First-principles data

Within optB88-vdW//rev-vdW-DF2, RhF6 adsorbed on Si-terminated MnP-type RhSi(011) (axes b < a < c) precovered with 3.8 N(CH3)2 per nm² (1.58 nm² surface supercell) (remark: the same calculation in rev-vdW-DF2 missed its lab check on clean surfaces; the layer rearranges into a higher form than its reference, and a lower one may exist) is found to have an energy of adsorption (negative = exothermic) of -7.23 eV. SiMe3(NMe2) adsorbed on bare Ge(111), with adatoms and rest atoms (2×2) (intact molecule, surface coverage 0.60 nm^-2) was studied in RPBE-D3//r²SCAN+rVV10 (remark: the same calculation in r2SCAN+rVV10 missed its lab check), where its adsorption energy, defined as E(adsorbate/surface) − E(surface) − E(free adsorbate) equals -0.67 eV. Within rev-vdW-DF2, CH3 adsorbed on PF3-precovered Mo(110) with 3.6 PF3 per nm² (1.12 nm² surface supercell) (remark: this method missed its lab check on clean surfaces) is found to have an energy of adsorption (negative = exothermic) of -2.76 eV and a shift in adsorption energy vs. the clean surface (positive if weaker) of -0.08 eV. Within rev-vdW-DF2, SiH2I2 adsorbed on Ru/Si-terminated CsCl-type RuSi(110) precovered with 3.1 PF3 per nm² (0.97 nm² surface supercell) (remark: this method missed its lab check on clean surfaces; it may split as it lands) is found to have an energy of adsorption (negative = exothermic) of -0.85 eV and a shift in adsorption energy vs. the clean surface (positive if weaker) of 1.04 eV. W(CO)6 on free-standing monolayer MoS2 with 1/16 of the top-layer S atoms removed (intact molecule, surface coverage 0.72 nm^-2) was studied in r²SCAN+rVV10 (remark: not checked against measurements; at best metastable, as a reacted form is lower in r2SCAN+rVV10), where its adsorption energy, defined as E(adsorbate/surface) − E(surface) − E(free adsorbate) equals -0.47 eV. Al(CH3CH(CH2)CH3)3 adsorbed on Al-terminated RuAl(100) precovered with 3.7 Cl per nm² (1.61 nm² surface supercell) was studied in optB88-vdW//rev-vdW-DF2 (remark: the same calculation in rev-vdW-DF2 missed its lab check on clean surfaces), where its energy of adsorption (negative = exothermic) equals -2.20 eV and its shift in adsorption energy vs. the clean surface (positive if weaker) equals -0.42 eV. SiMe3(NMe2) adsorbed on AlN(10-10), with one F on each top Al and one H on each top N (coverage 1.08 per nm², intact) was studied in r²SCAN+rVV10 (remark: not checked against measurements), where its adsorption energy, defined as E(adsorbate/surface) − E(surface) − E(free adsorbate) equals -0.65 eV. Within optB88-vdW//rev-vdW-DF2, SiH3N(CH3)2 adsorbed on the Si-terminated (111) face of NiSi2 after preadsorption of 5.2 CH2CHCH2 species per nm² (1.15 nm² surface supercell) (remark: the same calculation in rev-vdW-DF2 missed its lab check on clean surfaces; the surface itself rearranges; the layer has a lower arrangement that the search missed; the search may have missed a lower arrangement of the layer) is found to have an energy of adsorption (negative = exothermic) of -0.69 eV. CoCp(CO)2 adsorbed on 4H-SiC(0001), with one H on each top Si atom (coverage 1.02 per nm², intact) was studied in RPBE-D3//r²SCAN+rVV10 (remark: not checked against measurements), where its adsorption energy, defined as E(adsorbate/surface) − E(surface) − E(free adsorbate) equals -0.42 eV. Within ωB97M-V//r²SCAN+rVV10, Ta(NMe2)5 adsorbed on bare Cu2O(111) (intact molecule, surface coverage 0.81 nm^-2) (remark: not checked against measurements) is found to have an adsorption energy, defined as E(adsorbate/surface) − E(surface) − E(free adsorbate) of -2.66 eV. Within optB88-vdW//rev-vdW-DF2, Al(N(CH3)2)3 adsorbed on Al/Cu-terminated η2-CuAl(001) (axes b < c < a) (remark: the same calculation in rev-vdW-DF2 missed its lab check) is found to have an energy of adsorption (negative = exothermic) of -3.15 eV and a formation energy ΔEf with respect to solid aluminum and gaseous CH4, NH3 and H2 of 1.48 eV. Within optB88-vdW//rev-vdW-DF2, Si3H8 adsorbed on Si-terminated IrSi(011) (axes b < a < c) precovered with 4.4 PF3 per nm² (1.57 nm² cell) (remark: the same calculation in rev-vdW-DF2 missed its lab check on clean surfaces) is found to have an energy of adsorption (negative = exothermic) of -0.58 eV. Within r²SCAN+rVV10//rev-vdW-DF2, SiH3Br on (010)-oriented ScSi with a mixed Sc/Si terminating layer (crystal axes chosen so that c < a < b) (remark: the same calculation in rev-vdW-DF2 missed its lab check; some starts fell apart, so it may be short-lived) is found to have an energy of adsorption (negative = exothermic) of -1.76 eV and a formation energy relative to SiH4(g), HBr(g) and H2(g) of -2.54 eV. H2 on pristine TiN(111) with an outermost Ti layer (intact molecule, surface coverage 1.08 nm^-2) was studied in r²SCAN+rVV10 (remark: this method missed its lab check; the slab's magnetism is unchecked; the slab's magnetism is probably much exaggerated; at best metastable, as a reacted form is lower in r2SCAN+rVV10), where its adsorption energy, defined as E(adsorbate/surface) − E(surface) − E(free adsorbate) equals -0.50 eV. N2H4 on the TMM-covered Ru(10-15) surface (2.2 TMM nm⁻²) (1.35 nm² cell, tmm: trimethylenemethane) was studied in optB88-vdW//rev-vdW-DF2 (remark: the same calculation in rev-vdW-DF2 missed its lab check on clean surfaces; the layer rearranges into a lower form than its reference; the layer has a lower arrangement that the search missed; the search may have missed a lower arrangement of the layer), where its energy of adsorption (negative = exothermic) equals -1.82 eV. Within RPBE//rev-vdW-DF2, SiH4(ad) on an Ir(211) slab preloaded with 1.6 acac ligands per nm² (1.82 nm² cell, acac: acetylacetonate) (remark: the same calculation in rev-vdW-DF2 missed its lab check on clean surfaces; the layer rearranges into a lower form than its reference; it may split as it lands; the search may have missed a lower arrangement of the layer) is found to have an energy of adsorption (negative = exothermic) of 0.14 eV. Within HSE06-D3//r²SCAN+rVV10, ZnMe2 adsorbed on bare monoclinic HfO2(-111) (intact molecule, surface coverage 0.76 nm^-2) (remark: not checked against measurements) is found to have an adsorption energy, defined as E(adsorbate/surface) − E(surface) − E(free adsorbate) of -1.30 eV. methanol adsorbed on clean GaP(110) (intact molecule, surface coverage 0.80 nm^-2) was studied in RPBE-D3//r²SCAN+rVV10 (remark: the same calculation in r2SCAN+rVV10 missed its lab check), where its adsorption energy, defined as E(adsorbate/surface) − E(surface) − E(free adsorbate) equals -0.85 eV. SiH2I2 adsorbed on Si-terminated PtSi(011) (axes b < a < c) precovered with 3.8 CH3 per nm² (1.58 nm² cell) was studied in optB88-vdW//rev-vdW-DF2 (remark: the same calculation in rev-vdW-DF2 missed its lab check on clean surfaces), where its energy of adsorption (negative = exothermic) equals -0.72 eV. SiMe3(NHSiMe3) adsorbed on Si0.5Ge0.5(100)-(2×1), with one Cl on each dimer atom (intact molecule, surface coverage 0.82 nm^-2) was studied in ωB97M-V//r²SCAN+rVV10 (remark: not checked against measurements; one random arrangement of the alloy), where its adsorption energy, defined as E(adsorbate/surface) − E(surface) − E(free adsorbate) equals -0.55 eV. CF2 adsorbed on bare diamond(100), with symmetric dimers (2×1) (coverage 0.99 per nm², intact) was studied in ωB97M-V//r²SCAN+rVV10 (remark: the same calculation in r2SCAN+rVV10 missed its lab check), where its adsorption energy, defined as E(adsorbate/surface) − E(surface) − E(free adsorbate) equals -3.55 eV. Within rev-vdW-DF2, CO surface species on a NiAl(100) slab with aluminum termination (remark: this method missed its lab check) is found to have an energy of adsorption (negative = exothermic) of -1.83 eV and a formation energy relative to CH4(g), H2O(g) and H2(g) of 0.92 eV. Si(OEt)4 adsorbed on bare GaAs(110) (coverage 0.74 per nm², intact) was studied in rev-vdW-DF2//r²SCAN+rVV10 (remark: the same calculation in r2SCAN+rVV10 missed its lab check), where its adsorption energy, defined as E(adsorbate/surface) − E(surface) − E(free adsorbate) equals -0.98 eV. HNMe2 adsorbed on β-Si3N4(10-10) with 4.5 NH2 and 4.5 NH per nm² (intact molecule, surface coverage 0.76 nm^-2) was studied in HSE06-D3//r²SCAN+rVV10 (remark: not checked against measurements), where its adsorption energy, defined as E(adsorbate/surface) − E(surface) − E(free adsorbate) equals -0.63 eV. Within optB88-vdW//rev-vdW-DF2, the BH2F/Rh(100) adsorption system (remark: the same calculation in rev-vdW-DF2 missed its lab check; some starts fell apart, so it may be short-lived) is found to have an energy of adsorption (negative = exothermic) of -0.14 eV and a formation energy relative to BH3(g), HF(g) and H2(g) of -1.59 eV. N2 adsorbed on fluorinated rutile SnO2(110) with 4.7 terminal and 4.7 bridging F per nm² (intact molecule, surface coverage 0.78 nm^-2) was studied in r²SCAN+rVV10 (remark: not checked against measurements; depends on the slab's thickness), where its adsorption energy, defined as E(adsorbate/surface) − E(surface) − E(free adsorbate) equals -0.17 eV. CoH(PF3)4 adsorbed on Si-terminated CoSi2(111) precovered with 6.1 Co per nm² (1.49 nm² surface supercell) was studied in rev-vdW-DF2 (remark: this method missed its lab check on clean surfaces; an adsorbed state may be short-lived), where its energy of adsorption (negative = exothermic) equals -1.00 eV. Al(CH3CH(CH2)CH3)3 adsorbed on Al-terminated θ-CuAl2(001) precovered with 1.6 Me-amd per nm² (1.83 nm² cell, Me-amd: N,N'-dimethylacetamidinate) was studied in optB88-vdW//rev-vdW-DF2 (remark: the same calculation in rev-vdW-DF2 missed its lab check on clean surfaces), where its energy of adsorption (negative = exothermic) equals -1.83 eV. I adsorbed on the Si-terminated (112) surface of tetragonal MoSi2 with 14.5 preadsorbed O atoms per nm² (1.24 nm² surface supercell) was studied in rev-vdW-DF2 (remark: this method missed its lab check on clean surfaces; the surface itself rearranges; the layer rearranges into a lower form than its reference; the layer has a lower arrangement that the search missed; may include a further rebuilding of the surface), where its energy of adsorption (negative = exothermic) equals -3.61 eV and its shift in adsorption energy vs. the clean surface (positive if weaker) equals -0.89 eV. Within rev-vdW-DF2//r²SCAN+rVV10, Zr(NMe2)4 adsorbed on α-cristobalite SiO2(101) with 4.9 F per nm² (coverage 0.61 per nm², intact) (remark: not checked against measurements; at best metastable, as a reacted form is lower in r2SCAN+rVV10) is found to have an adsorption energy, defined as E(adsorbate/surface) − E(surface) − E(free adsorbate) of -0.65 eV. Cl2 on C-type (bixbyite) In2O3(111) after fluorination to 3.4 bridging F per square nanometre (intact molecule, surface coverage 0.56 nm^-2) was studied in rev-vdW-DF2//r²SCAN+rVV10 (remark: not checked against measurements), where its adsorption energy, defined as E(adsorbate/surface) − E(surface) − E(free adsorbate) equals -0.54 eV. Within optB88-vdW//rev-vdW-DF2, the Al(C2H5)3 adsorbate on the Al/Rh-terminated RhAl(110) slab with a pre-existing Rh adlayer of 15.8 atoms nm⁻² (1.01 nm² surface supercell) (remark: the same calculation in rev-vdW-DF2 missed its lab check on clean surfaces; an adsorbed state may be short-lived; it may split as it lands) is found to have an energy of adsorption (negative = exothermic) of -3.10 eV and a shift in adsorption energy vs. the clean surface (positive if weaker) of -1.38 eV.